DFT results

When MnZr₅N₆ (C2/m) is calculated with r2SCAN, the theoretical energy band gap is 0.0 eV.

When Fr₂LiInSb₂ (Ibam) is calculated with r2SCAN+rVV10, the theoretical energy band gap is 0.8 eV.

We ran HSE06 on MnSbO (P4/nmm) and found that its theoretical energy band gap is 0.0 eV.

We ran HSE06 on NiRh₂Pt₆ (C2/m) and found that its theoretical energy band gap is 0.0 eV.

We ran HSE06 on GdDyH2Br4 (P-6m2) (remark: 4f levels left out) and found that its theoretical energy band gap is 4.6 eV.

We ran HSE06 on Re4Si7 (Cm) and found that its theoretical energy band gap is 0.3 eV. As measured, ReSi1.75 (alloy, triclinic, P1) has a band gap of 0.12 eV (298 K, indirect, optical measurements).

We ran GW (G0W0 from r2SCAN) on open-framework Si (Si24) (Cmcm) and found that its theoretical energy band gap is 1.2 eV. In experiments on it, the band gap is 1.3 eV (Si24, orthorhombic, direct, approximate value).

We ran r2SCAN on CaPd₁₄Bi (P4/mmm) and found that its theoretical energy band gap is 0.0 eV.

When K3Zn2IrO6 (C2/m) is calculated with HSE06, the theoretical energy band gap is 1.0 eV.

We ran HSE06 on NaTi₈O₁₃ (P1) and found that its theoretical energy band gap is 1.6 eV.

We ran HSE06 on KCr2Se4 (P2/m) and found that its theoretical energy band gap is 0.0 eV.

When Ra₂AcIrO₆ (R3̄) is calculated with HSE06, the theoretical energy band gap is 1.2 eV.

We ran HSE06 on C₁₆H₁₆N₄O (P1̄) and found that its theoretical energy band gap is 3.1 eV.

We ran HSE06 on BaSrHfZrO6 (P21) and found that its theoretical energy band gap is 5.2 eV.

When Ca₈P₅Cl (I4̄) is calculated with r2SCAN, the theoretical energy band gap is 2.0 eV.

We ran r2SCAN on SrMg₂Ga₄Al (R3̄m) and found that its theoretical energy band gap is 0.0 eV.

When C6H4N2O7 (P21) is calculated with HSE06, the theoretical energy band gap is 3.1 eV.

When Sr₄CuRu₃O₁₂ (Im3̄m) is calculated with r2SCAN, the theoretical energy band gap is 0.0 eV.

When C₁₄H₁₄CdN₄S₂ (P2₁/c) is calculated with HSE06, the theoretical energy band gap is 4.5 eV.

When V₃S₂ (I4/mmm) is calculated with HSE06, the theoretical energy band gap is 0.0 eV.

We ran HSE06 on BaMn(SO₄)₂ (C2/m) and found that its theoretical energy band gap is 5.9 eV.

When KNF₆ (R3̄m) is calculated with HSE06, the theoretical energy band gap is 4.3 eV.

When MgRh₂P₂ (I4/mmm) is calculated with r2SCAN, the theoretical energy band gap is 0.0 eV.

We ran HSE06 on C₇H₇Cl₂NO₂S (P1̄) and found that its theoretical energy band gap is 4.5 eV.